First-principles data

## CH2OH adsorbed on Ru(10-15) precovered with 2.2 tmm per nm², 1.35 nm² cell, tmm: trimethylenemethane
rev-vdW-DF2 results
remark: the layer rearranges into a lower form than its reference; the search may have missed a lower arrangement of the layer
nearest surface Ru distance from adsorbate C: 2.14 Å
nearest surface Ru distance from adsorbate H: 1.91 Å
longest C-H bond length in the adsorbate: 1.18 Å
d_C–O of the adsorbed species: 1.41 Å
d_O–H of the adsorbed species: 0.99 Å

## O-covered Ir(111) (0.25 ML, fcc sites, 2×2), C atom (bonded to 2 H and 2 C) of intact adsorbed EtCOOH, coverage 0.98 per nm²
RPBE ΔSCF on r2SCAN+rVV10 geometries results
remark: not checked against measurements; at best metastable, as a reacted form is lower; the hole is probably overscreened in this small cell
core-level C 1s binding-energy shift (relative to C bonded to 2 H and 2 C in gaseous EtCOOH, after adding the adsorbate-free surface's work function): -0.42 eV

## hydroxylated anatase TiO2(001), with 4.7 terminal OH per nm², C atom (in C9H21O6Ti; bonded to 3 H and C; one of 6 alike) of the adsorbed product of the step O-Ti(OiPr)3* + O3 → O-Ti(OiPr)2(OCMe2-OOOH)* (earlier: Ti(OiPr)4 binds at O-H and loses OiPr as iPrOH), coverage 0.78 per nm²
HSE06 ΔSCF on r2SCAN+rVV10 geometries results
remark: not checked against measurements; the real surface's full reconstruction is left out; the product may have lower forms
core-level C 1s binding-energy shift (relative to C bonded to 3 H and C in gaseous Ti(OiPr)4): -0.22 eV

## reaction Ni(tmeda)Cl2* → Ni(CH3N(CH2)CH2CH2N(CH3)CH3)Cl2* + H* on Ni/Si-terminated NiSi(111) precovered with 3.9 I per nm², 1.54 nm² cell, tmeda: tetramethylethylenediamine
rev-vdW-DF2 results
remark: the barrier may be too high, as the path starts above the reactants' lowest state; the barrier may be too low, as DFT didn't follow the whole path
C-H bond length in the transition state (breaking bond): 1.68 Å
magnitude of the imaginary vibrational wavenumber at the saddle point, slab kept rigid: 601 cm⁻¹
q_ads(TS), net Bader charge: -0.64 e
ZPE correction to the forward barrier: -0.16 eV

## amorphous indium zinc oxide with an atomic In:Zn ratio of 2:1, O atom (bonded to 4 In; 3.71 Å from the defect) at an O vacancy holding one H (charge +1; as H on metal; the missing O was bonded to 2 In and 2 Zn; nearest metals Zn at 1.8 Å, Zn at 2.0 Å, In at 2.1 Å, In at 3.0 Å and In at 3.7 Å)
LAK on r2SCAN geometries results
remark: such values missed their lab check; a learned potential made the glass; includes a lasting rearrangement of the glass
nuclear quadrupole coupling constant C_Q of ¹⁷O: 2.92 MHz

## Zn_3 cluster adsorbed on bare tetragonal W2N(001) adopting the β-Mo2N structure, lowest form found, unreacted with the surface
r2SCAN+rVV10 results
remark: this method missed its lab check; the program warned about an electronic state; the slab's magnetism may be an artefact; the surface is metastable, as it has a lower form
energy gain per atom on clustering of isolated adatoms (positive if clustering is favourable): -0.05 eV
detachment energy of one atom to an isolated adatom: 0.33 eV

## niobium (Nb) (Im-3m), substitutional Rh dopant (Rh_{Nb})
r²SCAN results
q_Bader(Rh): -1.51 e
magnetic moment on the Rh atom: 0 Bohr magnetons
defect relaxation volume: -5.3 Å^3
shortest rhodium-niobium distance: 2.83 Å

## amorphous In-Zn oxide (In:Zn = 1:2), 24 In atoms, defect-free, quenched sample 5
r2SCAN with semicore states results
remark: such values missed their lab check, which had only other elements; a learned potential made the glass
avg. ¹¹⁵In QCC magnitude (C_Q, all sites): 204 MHz
mean absolute ¹¹⁵In C_Q of the 3 InO4 sites: 221 MHz
mean absolute ¹¹⁵In C_Q of the 7 InO5 sites: 252 MHz
mean absolute ¹¹⁵In C_Q of the 14 InO6 sites: 177 MHz

## aqueous oxidation of the Si-H bond of Si-H on the dimer of a nine-atom cage cut from Si(100) and capped with H (a cluster model of silicon) by ClO⁻, 3 further explicit waters, etchant at 1 mol/L, multistep oxidation
PBE0-D3(BJ)/SMD//B3LYP-D4 results
remark: this method missed its lab check; the change with temperature is unreliable; only the oxidant's O transfer was searched, and its Cl transfer may be much faster
log10 of the Eyring rate constant per bond (s⁻¹) at 80 °C and 1 M etchant: 0.9

## tetragonal (P42/nmc) Hf0.25Zr0.75O2 with Ti on 3.12% of the cation sites, stress-free, one quasi-random Zr24Hf7TiO64 cell
LDA results
remark: the same calculation in r2SCAN+rVV10 missed its lab check
energy above the polar orthorhombic phase (Pca2_1): 20.3 meV per formula unit

## HZO (HfZrO4) (Pc), complex of Sr substituting for Hf and Y substituting for Zr (Sr_{Hf}–Y_{Zr}), polar orthorhombic phase, Hf and Zr in alternate (001) planes, charge -1
r²SCAN results
Bader charge of one O atom 4.0 Å from the defect center: -1.33 e
Bader charge of one O atom 4.2 Å from the defect center: -1.33 e

## wurtzite AlN (P63mc), Ga on Al's site next to interstitial N, charge +2, spin 1/2, about C1 symmetry, nucleus: Al with 4 N at 1.83 to 1.95 Å, 2.79 Å from the atom with the most spin
PBEsol on HSE06 geometries results
e²qQ/h of ²⁷Al: 16.8 MHz
Voronoi spin population of the atom: 0.036 electrons

## Al(CH3)2Cl adsorbed on the mixed aluminum/nickel-terminated (110) face of NiAl already covered with 3.2 CH2CHCH2 species per square nanometer, 0.94 nm² cell
rev-vdW-DF2 results
nearest surface Ni distance from adsorbate Al: 2.49 Å
nearest surface Ni distance from adsorbate Cl: 2.46 Å
d_Al–C of the adsorbed species: 2.00 Å
d_Al–Cl of the adsorbed species: 2.34 Å

## aqueous [WOF4(H2O)]⁻, distorted octahedral, doublet
B3LYP-D4/C-PCM with no outer waters results
O–H bond length for the most positively charged H: 0.972 Å
E_ZPE: 91.6 kJ/mol
tungsten coordination number (CN): 6

## antiferrodistortive strontium titanate, Ni substituting for Ti (Ni_{Ti}), charge -2, spin 1, about C4h symmetry, nucleus: Ni with 6 O at 2.04 Å, part of the defect and with the most spin
HSE06 results
remark: transition-metal guests' couplings missed their lab check; much of the isotropic part may be the PAW potential's error; some of the distortion may be the host's own; the orbital term is left out, and may be large
smallest-magnitude principal value of the ⁶¹Ni hyperfine tensor: 72.9 MHz
intermediate-magnitude principal value of the ⁶¹Ni hyperfine tensor: 73.0 MHz
⁶¹Ni principal hyperfine coupling constant (largest in magnitude): 73.0 MHz
core-polarization component of the isotropic ⁶¹Ni HFCC: 86.5 MHz

## alpha-Al2O3 (R-3c), Y on Al's site next to Zn on Al's site, charge +1, spin 1, about C1 symmetry, nucleus: O with 4 Al at 1.88 to 2.04 Å, 2.45 Å from the atom with the most spin
PBEsol on HSE06 geometries results
a_iso(¹⁷O): -6.60 MHz
uniaxial hyperfine constant b of the oxygen-17 nucleus (A∥ = a + 2b): -13.3 MHz
¹⁷O quadrupole coupling constant: -1.17 MHz
Voronoi spin population of the atom: 0.164 electrons

## In+Gd co-substituted rocksalt AlN (cation-site fractions: 16.7% In, 16.7% Gd), stress-free, one quasi-random Al32In8Gd8N48 cell
r²SCAN results
remark: the same calculation in r2SCAN+rVV10 missed its lab check
E − E_wz: 451.1 meV per formula unit

## Ti5Si3 (P63/mcm), dissolved Cd, rich limits set by the pure elements or spontaneous vacancies, ignoring other compounds
RPBE on r2SCAN geometries results
remark: the same calculation in r2SCAN missed its lab check; this route is in doubt
Ti-rich equilibrium activation enthalpy of diffusion via V_Ti, with its most stable site as the zero of energy: 5.94 eV
equilibrium E_a for Ti-vacancy-assisted diffusion from the ground-state site, Si-rich: 3.77 eV

## Mo (Im-3m), cleavage through a sheet of Pd on Mo sites in the (100) plane, 2.52 Pd per nm² or 1 per 4 primitive cells of the plane, neutral cell, cut between atomic planes 1.58 Å apart
RPBE on rescaled r2SCAN geometries results
remark: not checked against measurements; may be of another magnetic state
relaxed work of separation W_sep (both surfaces combined): 5.03 J/m^2

## single Hf adatom on the Rh(110) surface
PBEsol results
remark: the same calculation in r2SCAN+rVV10 missed its lab check on barriers; the adatom is metastable, as it's lower once it enters or rearranges the surface
E_a for hopping along the fast-diffusion direction: 0.301 eV
activation energy for surface diffusion by hopping, second-lowest-barrier direction: 1.818 eV
adatom–surface atom exchange barrier, E_ex: 0.480 eV

## wurtzite zinc oxide, complex of N substituting for O and S substituting for O (N_{O}–S_{O}), in its lowest form at each charge
HSE06 results
remark: not checked against measurements
ΔE_form at ε_vol = -1.5% (hydrostatic), q = -1, E_F at VBM: 179 meV
ΔE_form at ε_vol = +1.5% (hydrostatic), q = -1, E_F at VBM: -176 meV
formation energy at -2% (001) biaxial strain relative to the unstrained crystal, charge state -1, Fermi level at the valence band maximum: 223 meV
formation energy at +2% (001) biaxial strain relative to the unstrained crystal, charge state -1, Fermi level at the valence band maximum: -233 meV
change in defect formation energy at -1% strain under uniaxial stress along [100] for charge state -1, most favorable orientation, Fermi level at the VBM: 11 meV
change in defect formation energy at +1% strain under uniaxial stress along [100] for charge state -1, most favorable orientation, Fermi level at the VBM: -56 meV

## amorphous 3:2:1 indium-gallium-zinc oxide, O atom (bonded to 2 In and 1 Ga; 2.92 Å from the defect) at an O vacancy (charge 0; the missing O was bonded to 2 In and 1 Ga; nearest metals In at 1.5 Å, In at 1.8 Å, Ga at 2.2 Å, In at 3.6 Å and Ga at 3.7 Å)
LAK on r2SCAN geometries results
remark: such values missed their lab check; a learned potential made the glass; the structure isn't a minimum in HSE06
nuclear quadrupole coupling constant C_Q of ¹⁷O: 3.72 MHz

## TiSi2 (Fddd), free-standing 1.07 nm thick (001) film, with a the shortest axis and c the longest, 5 atomic layers, with 5.1 Cl atoms/nm² adsorbed in an ordered layer on the top face
RPBE on rescaled r2SCAN geometries results
Fermi-level DOS normalized per conductor atom: 0.351 states/(eV atom)

## reaction Zr(N(CH3)2)2(Cp)* → Zr(N(CH3)2)2* + (Cp)* on Al-terminated D023-ZrAl3(110)
RPBE//rev-vdW-DF2 results
remark: the saddle has no imaginary mode on a rigid slab
forward barrier E_a,fwd, referenced to the adsorbed reactant: 2.28 eV